We ran HSE06+D3 on Rb2LiAgTeS (space group P2/m) and found that its net spin moment is 0.00 Bohr magnetons per atom.